Calculated properties

Task: estimate the DFT (r2SCAN) result for Hf2V4Zn3C3 (C2/c).
Answer: plasma energy ħω_p 1.91 eV, √⟨v_F²⟩ 2.07 ×10⁵ m/s, λ × ρ0 30.3 ×10⁻¹⁶ Ω m², lowest free-carrier plasma energy 1.79 eV, ħω_p (max) 2.09 eV and figure of merit ρλ along the optimal transport axis 25.5 ×10⁻¹⁶ Ω m²

Q: What does r2SCAN+rVV10 give for Rb3SiS3 (C2/m)?
A: The energy separation between the two highest valence bands is 0.29 eV.

Task: estimate the DFT (r2SCAN) result for LaRh3SiB (Cmcm).
Answer: La 5d partial density of states at the Fermi level per eV per La atom 0.26, La 4f partial density of states at the Fermi level per eV per La atom 0.050, Rh 4d partial density of states at the Fermi level per eV per Rh atom 0.18, Si 3p partial density of states at the Fermi level per eV per Si atom 0.19 and B 2p partial density of states at the Fermi level per eV per B atom 0.16

Task: estimate the r2SCAN+U result for Y2NiFeO6 (P21/c).
Answer: magnetic moment 0.60 μB per atom

Q: What does DFT (r2SCAN) give for Y2Cu2In (P4/mbm)?
A: The NN Cu–Cu separation is 2.53 Å, the first-neighbor distance r(Y–Cu) is 2.89 Å and the first-neighbor distance r(Cu–In) is 2.99 Å.

Task: estimate the DFT (r2SCAN) result for Ra2NiCoS4 (P4mm).
Answer: Ra 6d partial density of states at the Fermi level per eV per Ra atom 0.042, Ni 3d partial density of states at the Fermi level per eV per Ni atom 0.58, Co 3d partial density of states at the Fermi level per eV per Co atom 0.29 and S 3p partial density of states at the Fermi level per eV per S atom 0.079

Task: estimate the r2SCAN + SOC result for LiLa(CO3)2 (C2/c).
Answer: spin-splitting energy ΔE (VB) 0.00 meV, k-linear spin-splitting coefficient of the valence band 0.00 eV Å, conduction-band spin splitting 0.00 meV and spin-splitting parameter α of the conduction band 0.00 eV Å

Q: What does DFT (r2SCAN) give for Ni5Pd7 (C2/m)?
A: The first-neighbor distance r(Ni–Pd) is 2.54 Å.

Task: estimate the DFT (r2SCAN) result for Y3RhPtIn3Ge (P-6).
Answer: plasma energy ħω_p 3.15 eV, √⟨v_F²⟩ 4.36 ×10⁵ m/s, λ × ρ0 22.7 ×10⁻¹⁶ Ω m², lowest free-carrier plasma energy 2.43 eV, ħω_p (max) 4.23 eV and figure of merit ρλ along the optimal transport axis 12.1 ×10⁻¹⁶ Ω m²

Task: estimate the r2SCAN+U+rVV10 shifted to the HSE06 gap result for CsMnCl4 (C2/m).
Answer: long-wavelength index of refraction 1.85, electronic part of the relative permittivity (εel) 3.41, refractive index at 589 nm 2.03, double refraction at long wavelengths 0.273, Δn at 589 nm 0.530 and photon energy at which the direct absorption coefficient reaches 1 μm⁻¹ 2.30 eV

Task: estimate the DFT (r2SCAN) result for Ti2Co4GaGe (R-3m).
Answer: number of 4p electrons per gallium atom in filled states 2.8, Ga 4p-band center vs. EF (occupied states) -3.61 eV, number of 4s electrons per germanium atom in filled states 1.4, Ge 4s-band center vs. EF (occupied states) -10.12 eV, number of 4p electrons per germanium atom in filled states 3.3 and Ge 4p-band center vs. EF (occupied states) -4.43 eV

Q: What does DFT (r2SCAN) give for Pd3Pt2Bi2 (C2/m)?
A: The number of 6p electrons per bismuth atom in filled states is 3.0 and the Bi 6p-band center vs. EF (occupied states) is -4.02 eV.